{"compound": "InH₂(CH₃) + H₂ → InH₃ + CH₄ (gas-phase protonolysis)", "method": "transition-state theory with Eckart tunneling on PW6B95-D3(BJ)//ωB97X-D3(BJ)", "remark": "the same calculation in ωB97M-V missed its lab check on rates", "log10 rate constant (cm3 molecule-1 s-1, 100 °C, high-P limit)": -31.5, "log10 rate constant (cm3 molecule-1 s-1, 200 °C, high-P limit)": -27.7, "log10 rate constant (cm3 molecule-1 s-1, 300 °C, high-P limit)": -25.0, "log10 rate constant (cm3 molecule-1 s-1, 400 °C, high-P limit)": -23.1}
{"compound": "TaH(CH₃O)₄ + H₂ → TaH₂(CH₃O)₃ + CH₃OH (gas-phase protonolysis)", "method": "transition-state theory with Eckart tunneling on PW6B95-D3(BJ)//ωB97X-D3(BJ)", "remark": "the same calculation in ωB97M-V missed its lab check on rates", "log10 rate constant (cm3 molecule-1 s-1, 100 °C, high-P limit)": -29.9, "log10 rate constant (cm3 molecule-1 s-1, 200 °C, high-P limit)": -26.2, "log10 rate constant (cm3 molecule-1 s-1, 300 °C, high-P limit)": -23.7, "log10 rate constant (cm3 molecule-1 s-1, 400 °C, high-P limit)": -22.0}
{"compound": "gas-phase reaction Si(OCH3)3(CH2CH2CH3) + Si(OH)(OSiH3)3 → Si(OH)(OCH3)2(CH2CH2CH3) + Si(OCH3)(OSiH3)3", "system": "second reactant: a molecular model of a lone silanol; surface modeled: silica", "method": "transition-state theory with Eckart tunneling on ωB97M-V//ωB97X-D3(BJ)", "remark": "not checked against measurements; one step's saddle wasn't found in DFT", "log10 rate constant (cm3 molecule-1 s-1, 100 °C, high-P limit)": -27.9, "log10 rate constant (cm3 molecule-1 s-1, 200 °C, high-P limit)": -26.0, "log10 rate constant (cm3 molecule-1 s-1, 300 °C, high-P limit)": -24.7, "log10 rate constant (cm3 molecule-1 s-1, 400 °C, high-P limit)": -23.8}
{"compound": "gas-phase protolysis MoO2(acac)2 + (CH3)3CNH2 → MoO2((CH3)3CNH)(acac) + Hacac", "system": "Hacac: acetylacetone (enol), acac: acetylacetonate", "method": "transition-state theory with Eckart tunneling on ωB97M-V//ωB97X-D3(BJ)", "remark": "this method missed its lab check on rates", "log10 rate constant (cm3 molecule-1 s-1, 100 °C, high-P limit)": -18.7, "log10 rate constant (cm3 molecule-1 s-1, 200 °C, high-P limit)": -18.2, "log10 rate constant (cm3 molecule-1 s-1, 300 °C, high-P limit)": -17.9, "log10 rate constant (cm3 molecule-1 s-1, 400 °C, high-P limit)": -17.6}
{"compound": "the gas-phase oxidative addition Mo(CH2CHCHCH2)2 + CH3CH2I → Mo(CH2CHCHCH2)2(C2H5)I", "method": "transition-state theory with Eckart tunneling on PW6B95-D3(BJ)//ωB97X-D3(BJ)", "remark": "the same calculation in ωB97M-V missed its lab check on rates; needs a change of spin, so may be far slower; may be far slower at low pressure; backside and radical paths weren't searched", "log10 k (k in cm³ molecule⁻¹ s⁻¹, 100 °C, singlet path, high-pressure limit)": -16.2, "log10 k (k in cm³ molecule⁻¹ s⁻¹, 200 °C, singlet path, high-pressure limit)": -16.3, "log10 k (k in cm³ molecule⁻¹ s⁻¹, 300 °C, singlet path, high-pressure limit)": -16.3, "log10 k (k in cm³ molecule⁻¹ s⁻¹, 400 °C, singlet path, high-pressure limit)": -16.3}
{"compound": "gas-phase ligand-exchange reaction RuF₅ + GeH₄ → RuHF₄ + GeH₃F", "method": "transition-state theory with Eckart tunneling on PBE0-D3(BJ)//ωB97X-D3(BJ)", "remark": "not checked against measurements; overstated, as the saddle lies below the reactants", "log10 rate constant (cm3 molecule-1 s-1, 100 °C, high-P limit)": -9.6, "log10 rate constant (cm3 molecule-1 s-1, 200 °C, high-P limit)": -9.7, "log10 rate constant (cm3 molecule-1 s-1, 300 °C, high-P limit)": -10.0, "log10 rate constant (cm3 molecule-1 s-1, 400 °C, high-P limit)": -10.3}
{"compound": "the gas-phase ligand exchange ReCl5 + Zn(C2H5)2 → Re(C2H5)Cl4 + Zn(C2H5)Cl", "method": "transition-state theory with Eckart tunneling on r2SCAN-D4//ωB97X-D3(BJ) (ωB97X-V for some structures)", "remark": "not checked against measurements; overstated, as the saddle lies below the reactants; strong spin-orbit coupling is left out", "log10 rate constant (cm3 molecule-1 s-1, 100 °C, high-P limit)": -12.6, "log10 rate constant (cm3 molecule-1 s-1, 200 °C, high-P limit)": -13.2, "log10 rate constant (cm3 molecule-1 s-1, 300 °C, high-P limit)": -13.6, "log10 rate constant (cm3 molecule-1 s-1, 400 °C, high-P limit)": -13.9}
{"compound": "SiH(CH₃)₂(N(CH₃)₂) + SiH₄ → SiH₂(CH₃)(N(CH₃)₂) + SiH₃CH₃ (gas phase, ligand exchange)", "method": "transition-state theory with Eckart tunneling on CCSD(T)//ωB97X-D3(BJ)", "remark": "not checked against measurements", "log10 rate constant (cm3 molecule-1 s-1, 100 °C, high-P limit)": -52.2, "log10 rate constant (cm3 molecule-1 s-1, 200 °C, high-P limit)": -44.3, "log10 rate constant (cm3 molecule-1 s-1, 300 °C, high-P limit)": -39.0, "log10 rate constant (cm3 molecule-1 s-1, 400 °C, high-P limit)": -35.4}
{"compound": "silylation channel of the gas-phase GeCl₄ + Si₂Cl₆ reaction leading to GeCl₃SiCl₃ + SiCl₄", "method": "transition-state theory with Eckart tunneling on PW6B95-D3(BJ)//ωB97X-D3(BJ)", "remark": "not checked against measurements", "log10 rate constant (cm3 molecule-1 s-1, 100 °C, high-P limit)": -55.3, "log10 rate constant (cm3 molecule-1 s-1, 200 °C, high-P limit)": -46.8, "log10 rate constant (cm3 molecule-1 s-1, 300 °C, high-P limit)": -41.3, "log10 rate constant (cm3 molecule-1 s-1, 400 °C, high-P limit)": -37.4}
{"compound": "gas-phase ligand exchange SiH3N(CH3)2 + SiH(CH3)3 → SiH4 + Si(CH3)3(N(CH3)2)", "method": "transition-state theory with Eckart tunneling on PBE0-D3(BJ)//ωB97X-D3(BJ)", "remark": "not checked against measurements", "log10 rate constant (cm3 molecule-1 s-1, 100 °C, high-P limit)": -31.3, "log10 rate constant (cm3 molecule-1 s-1, 200 °C, high-P limit)": -28.1, "log10 rate constant (cm3 molecule-1 s-1, 300 °C, high-P limit)": -25.9, "log10 rate constant (cm3 molecule-1 s-1, 400 °C, high-P limit)": -24.4}
{"compound": "gas-phase ligand-exchange reaction Mo(N(CH₃)₂)4 + SiH₂I₂ → Mo(N(CH₃)₂)3I + SiH₂IN(CH₃)₂", "method": "transition-state theory with Eckart tunneling on ωB97M-V//ωB97X-D3(BJ)", "remark": "not checked against measurements; part of the path wasn't followed, so the barrier may be higher; one step's saddle wasn't found in DFT; overstated, as the saddle lies below the reactants", "log10 rate constant (cm3 molecule-1 s-1, 100 °C, high-P limit)": -19.4, "log10 rate constant (cm3 molecule-1 s-1, 200 °C, high-P limit)": -19.0, "log10 rate constant (cm3 molecule-1 s-1, 300 °C, high-P limit)": -18.6, "log10 rate constant (cm3 molecule-1 s-1, 400 °C, high-P limit)": -18.3}
{"compound": "MoOCl₄ + CH₃SH → MoO(CH₃S)Cl₃ + HCl (gas-phase protonolysis)", "method": "transition-state theory with Eckart tunneling on PW6B95-D3(BJ)//ωB97X-D3(BJ)", "remark": "the same calculation in ωB97M-V missed its lab check on rates", "log10 rate constant (cm3 molecule-1 s-1, 100 °C, high-P limit)": -16.1, "log10 rate constant (cm3 molecule-1 s-1, 200 °C, high-P limit)": -15.7, "log10 rate constant (cm3 molecule-1 s-1, 300 °C, high-P limit)": -15.5, "log10 rate constant (cm3 molecule-1 s-1, 400 °C, high-P limit)": -15.3}
{"compound": "gas-phase protolysis Ru(CH3)Cp(CO)2 + CH3OH → Ru(CH3O)Cp(CO)2 + CH4", "method": "transition-state theory with Eckart tunneling on ωB97M-V//ωB97X-D3(BJ)", "remark": "this method missed its lab check on rates", "log10 rate constant (cm3 molecule-1 s-1, 100 °C, high-P limit)": -35.9, "log10 rate constant (cm3 molecule-1 s-1, 200 °C, high-P limit)": -31.6, "log10 rate constant (cm3 molecule-1 s-1, 300 °C, high-P limit)": -28.6, "log10 rate constant (cm3 molecule-1 s-1, 400 °C, high-P limit)": -26.5}
{"compound": "W(CH₃)₅(OH) + H₂O → W(CH₃)₄(OH)₂ + CH₄ (gas-phase protonolysis)", "method": "transition-state theory with Eckart tunneling on PW6B95-D3(BJ)//ωB97X-D3(BJ)", "remark": "the same calculation in ωB97M-V missed its lab check on rates", "log10 rate constant (cm3 molecule-1 s-1, 100 °C, high-P limit)": -21.1, "log10 rate constant (cm3 molecule-1 s-1, 200 °C, high-P limit)": -19.8, "log10 rate constant (cm3 molecule-1 s-1, 300 °C, high-P limit)": -18.9, "log10 rate constant (cm3 molecule-1 s-1, 400 °C, high-P limit)": -18.3}
{"compound": "the gas-phase ligand exchange TaH2I3 + AlH3 → TaH3I2 + AlH2I", "method": "transition-state theory with Eckart tunneling on ωB97M-V//ωB97X-D3(BJ)", "remark": "not checked against measurements; in ωB97M-V at 300 °C it's limited by collisions, so only an upper bound; overstated, as the saddle lies below the reactants; the pair may be trapped as a complex", "log10 rate constant (cm3 molecule-1 s-1, 100 °C, high-P limit)": -9.4, "log10 rate constant (cm3 molecule-1 s-1, 200 °C, high-P limit)": -9.3, "log10 rate constant (cm3 molecule-1 s-1, 300 °C, high-P limit)": -9.3, "log10 rate constant (cm3 molecule-1 s-1, 400 °C, high-P limit)": -9.3}
{"compound": "gas-phase oxidative addition IrCp + CH3OH → IrH(CH3O)Cp", "method": "transition-state theory with Eckart tunneling on ωB97M-V//ωB97X-D3(BJ)", "remark": "this method missed its lab check on rates; needs a change of spin, so may be far slower; another path, which needs no crossing of spins, may set the rate; overstated, as the saddle lies below the reactants; may be far slower at low pressure; strong spin-orbit coupling is left out", "log10 k (k in cm³ molecule⁻¹ s⁻¹, 100 °C, singlet path, high-pressure limit)": -9.4, "log10 k (k in cm³ molecule⁻¹ s⁻¹, 200 °C, singlet path, high-pressure limit)": -9.5, "log10 k (k in cm³ molecule⁻¹ s⁻¹, 300 °C, singlet path, high-pressure limit)": -10.2, "log10 k (k in cm³ molecule⁻¹ s⁻¹, 400 °C, singlet path, high-pressure limit)": -10.8}